When Cu4Sr3P4F2 (I4/mmm, no. 139) is calculated with r2SCAN, from the Fermi surface, the mean plasma frequency is 2.74 eV.
We ran DD-r2SCANH with spin-orbit coupling on PbI2 (Fm-3m, no. 225) and found that its computed band gap is 1.84 eV. When PbI2 (P-3m1) is measured, the band gap is 2.55 eV.